DFT results

compound & case & functional & remark & shortest N–Mo distance between the molecule and the surface (N in the molecule, Mo in the surface) [Å] & maximum Si-N bond strain in the molecule on adsorption [%] & net Bader charge of the adsorbed molecule [e] \\
\hline
clean Mo(110) & butyl(dimethylamino)dimethylsilane adsorbed, 1.12 nm² cell & r2SCAN+rVV10 & crowded by its periodic images & 2.43 & 5 & -0.17 \\